Calculated properties

According to PBEsol ΔSCF on r2SCAN+rVV10 geometries, a Cl atom (bonded to W, and to Ti of the surface; Cl-W 2.56 Å, Cl-surface Ti 2.45 Å) of intact adsorbed WOCl4 on clean (100)-oriented TiN surface (areal coverage of 0.86 per square nanometer) (remark: not checked against measurements) has a Cl 2p3/2 binding energy shift relative to Cl bonded to W in gas-phase WOCl4 (work function of the adsorbate-free surface added) of -4.31 eV.
At the rev-vdW-DF2 level, CCCHCHO adsorbed on Rh(100) shows a shortest interfacial C–Rh bond, adsorbate C to surface Rh of 2.01 Å, a shortest interfacial O–Rh bond, adsorbate O to surface Rh of 2.00 Å, a r_max(C–C), adsorbate-internal bonds of 1.47 Å, a d_max(C-H) within the adsorbate of 1.11 Å and a C–O bond distance in the adsorbate of 1.33 Å.
According to RPBE//r2SCAN+rVV10, the ligand transfer F* + Zn(CH3)2 → CH3* + ZnF(CH3), which hands CH3 to a top Zr atom (originally bonded to 6 F) on β-ZrF4(-111) slab (periodic surface cell, 1.80 nm² in area) (remark: r2SCAN+rVV10 missed its lab check on barriers) has an intrinsic activation energy (relative to the adsorbed reactant) of 0.88 eV, an apparent activation barrier relative to the separated reactants of 1.20 eV, a reverse activation energy from the adsorbed products of 0.07 eV and an overall activation barrier including product desorption (maximum energy increase from any state to a subsequent one) of 1.40 eV.
According to B3LYP-D4/C-PCM, the TS2 structure on the Ge–O cleavage pathway of Ge(OH)3-OGe(OH)3 (a molecular model of GeO2) reacting with HF in water (2 further explicit waters, etchant at 1 mol/L, associative path; at this point: H transfer) has a distance between the central Ge and the leaving O of 1.947 Å and an imaginary frequency magnitude of 491 cm-1.
At the HSE06 on r2SCAN geometries level, an O atom (bonded to 2 In and 1 Ga; 3.16 Å from the defect) at two interstitial H from a split H2 (charge 0; as one H on metal and a hydroxyl; the metals nearest to either H are Zn at 1.6 Å, Ga at 2.4 Å, Zn at 2.5 Å, Ga at 2.6 Å and Zn at 2.7 Å) in reduced-density amorphous InGaZnO4 (ρ = 5.53 g cm⁻³) (remark: such values missed their lab check; a learned potential made the glass) shows a C_Q (e²qQ/h) of ¹⁷O of 5.63 MHz.
According to PBEsol on r2SCAN+rVV10 geometries, a substrate-free ZrO2 film 6 cation layers thick, cut parallel to the (100) plane of the antipolar Pbca crystal (Miller indices referred to a 10.1 × 5.3 × 5.1 Å cell, 1 HCl adsorbed per 27 Å² surface cell on each side) (remark: not checked against measurements; the bare film is only metastable) has a reaction energy per HCl taken up by the bare film (negative if exothermic) of -1.890 eV.
At the DFT-r2SCAN level, the 13 O atoms (those within 4 Å of the defect) at interstitial H (charge -1; as H on metal; nearest metals In at 1.8 Å, In at 2.1 Å, In at 2.3 Å, In at 2.8 Å and In at 3.5 Å) in amorphous indium-gallium oxide (3:1 In:Ga) (remark: not checked against measurements; a learned potential made the glass; usually not the lowest form at this charge; without the cell's charged background, about 0.2 eV higher per unit of positive charge) shows a mean initial-state chemical shift in O 1s binding energy with respect to the same sites in the defect-free host of -0.12 eV.
At the DFT-HSE06 level, Hf0.5Zr0.5O2 (polar orthorhombic, No. 29) doped with Sc and Mo on 12.5% and 6.25% of the cation sites respectively (zero stress, single Hf13Zr13Sc4Mo2O64 SQS, single domain, axis 1 ∥ long axis, axis 3 ∥ P (fluorite reference)) (remark: not checked against measurements) shows a d33 of -3.6 pm/V, a d31 of -13.1 pm/V, a d32 of -2.2 pm/V, a d15 of -10.8 pm/V, a d24 of 4.6 pm/V and a thin-film piezoelectric coefficient d33,f along c, substrate-clamped of -5.89 pm/V.
At the rev-vdW-DF2 level, a vertical heterostructure of MoS2, WS2 and MoS2 monolayers stacked AbA CaC AcA from the bottom up (bottom-up stacking notation, uppercase anions, strained into a commensurate 1×1 cell) (remark: not checked against measurements; this method probably binds layers somewhat too strongly) shows a binding energy per pair of adjacent layers of 22.61 meV Å⁻².
At the HSE06 ΔSCF on r2SCAN+rVV10 geometries level, an N atom (in C8H25HfN4; bonded to 2 C and Hf; one of 3 alike) of reacted Hf(NMe2)4 (turned into C8H25HfN4 (with H from the slab, on N and O)) on aminated m-HfO2(001) surface with bridging NH2 and bridging OH coverages of 3.8 and 3.8 nm⁻², respectively (areal coverage of 0.95 per square nanometer) (remark: not checked against measurements; the surface is metastable, as it has a lower form; other products may be lower) shows a N 1s binding energy minus that of N bonded to 2 C and one Hf in Hf(NMe2)4 gas of -0.91 eV.
At the LAK on r2SCAN geometries level, an O atom (bonded to 3 In; to 4 In without the defect; 1.76 Å from the defect) at an O vacancy (charge +2; the missing O was bonded to 3 In; nearest metals In at 1.9 Å, In at 2.1 Å, In at 3.0 Å, In at 3.6 Å and In at 3.7 Å) in amorphous indium-zinc oxide (5:1 In:Zn) (remark: such values missed their lab check; a learned potential made the glass; includes a lasting rearrangement of the glass) shows a C_Q (e²qQ/h) of ¹⁷O of 5.67 MHz.
According to LC-ωPBE-D3(BJ)/SMD//B3LYP-D4, the aqueous reaction of water with the Ta2O5 model cluster TaO(OH)2-OTaO(OH)2 that breaks the Ta–O bond (hydrolytic cleavage in neat water with 3 additional explicit waters) (remark: this method missed its lab check; the change with temperature is unreliable; the metal has fewer neighbors than in many solids, so may react far more easily than its film; the metal may hold too few waters; ωB97M-V's barriers on metals are below measured ones; forms with a further bridge, which can be much lower, were left out) has a log₁₀(k_TST/s⁻¹) per bond (pure H₂O, 80 °C) of 4.4 and a log₁₀(k_TST/s⁻¹) per bond (pure H₂O, 160 °C) of 5.9.
At the RPBE at r2SCAN's lattice level, gallium-site beryllium complexed with gallium-site iron in beta-Ga2O3 (space group C2/m, No. 12) (charge +1, at a 4-fold site of Ga and a 6-fold site of Ga, C1 symmetry, local vibrational mode: the highest of 2) (remark: its lab check passed, but had no case like this) shows an ω_harm of 917 cm-1.
According to RPBE on rescaled r2SCAN geometries, a substrate-free layer, 1.45 nm thick, parallel to the (010) plane of TiSi (space group Pnma, No. 62) (8-atomic-layer film with current flowing along [100] at 300 K) (remark: not checked against measurements) has a G_ball/W (ΔEF = -0.2 eV) of 5.75 G₀/nm, a G_ball/W (ΔEF = -0.1 eV) of 4.21 G₀/nm, a G_ball/W (ΔEF = +0.1 eV) of 3.93 G₀/nm and a G_ball/W (ΔEF = +0.2 eV) of 4.82 G₀/nm.
According to ωB97M-V//ωB97X-D3(BJ), the gas-phase dissociation La(OH)(OiPr)2 → La(OiPr)2 + OH (remark: not checked against measurements) has a dissociation energy at 0 K of 5.20 eV.
According to r2SCAN on r2SCAN+rVV10 geometries, an O atom (bonded to C, and to Ti of the surface) of intact adsorbed EtCOOH on hydroxylated anatase TiO2(001) surface (4.7 terminal OH/nm²) (areal coverage of 0.78 per square nanometer) (remark: the real surface's full reconstruction is left out) has a Bader effective charge of oxygen in the ground state of -1.24 e, a Bader charge of O with the core hole (hole charge included) of -0.73 e and a Bader electron gain ΔN of the adsorbate in response to core ionization (overestimates the transferred charge) of 0.20.